trigonal TiCrSb$_2$ (P$\bar{3}$m1), (10$\bar{1}$0) face, d$_{slab}$ = 10.5 Å
functional: PBEsol
D(E) averaged from about 0.2 eV below to about 0.2 eV above E$_F$: 0.628 states/eV per atom
near-E$_F$ spin polarization: 4.14 %
largest on-site spin moment: 2.793 μ_B

NaLi3TiSe4 (P-43m)
functional: LDA
average electron effective mass: 1.59 m_e

white tin (Sn), (110) face, d$_{slab}$ = 8.2 Å
functional: PBEsol
work function φ: 4.4 eV
experiment: Sn (white tin, I41/amd): work function 4.4 eV

orthorhombic Y$_2$Mn$_2$AlSb (Amm2), (010) face, d$_{slab}$ = 3.9 Å
functional: PBEsol
work function φ: 3.5 eV

CaF$_2$, thin film exposing the (111) face, ~9 Å thick, outermost F replaced by Cl
functional: HSE06
calculated VBM–CBM gap: 6.9 eV

CaAl2Ge2 (P-3m1), (10-11) surface, 9.7 Å film
functional: PET-OMat-S (machine-learned potential)
surface energy γ: 0.9 J/m²

monoclinic MnPtS$_4$ (P2/m), free-standing 2D crystal, 1 monolayer
functional: rev-vdW-DF2
remark: doubtful
average electron effective mass: 0.99 m_e

hexagonal TiMoS$_2$Te$_2$ (P$\bar{6}$m2), antimony incorporated on the tellurium sublattice ($\mathrm{Sb_{Te}}$), 1 in every 8 substituted
functional: PBE+D3(BJ)
unit-cell parameter a: 3.381 Å
length of lattice vector c: 12.45 Å
average bond length at the dopant site (3 nearest neighbors): 2.794 Å
change in cell volume per atom: -0.878 %

tetragonal FeGa$_3$ (P4$_2$/mnm), (001) face, d$_{slab}$ = 16.2 Å
functional: MACE-MPA-0 (machine-learned potential)
surface energy γ: 1.3 J/m²

monoclinic MgSiO$_3$ (C2/m), (001) face, d$_{slab}$ = 5.6 Å
functional: r2SCAN
surface energy γ: 1.4 J/m²

cubic ZnFe$_7$ (Im$\bar{3}$m), far configuration
functional: r2SCAN
D(E) averaged from about 0.4 eV below to about 0.4 eV above E$_F$: 0.604 states/eV per atom
near-E$_F$ spin polarization: -48.71 %
total spin moment per cell: 36.06 μ_B
largest on-site spin moment: 2.679 μ_B
defect pairing energy (negative when pairing is favourable): -0.026 eV

IrAl, thin film exposing the (110) face, ≈11-Å-thick layer
functional: PBEsol
work function φ: 5.1 eV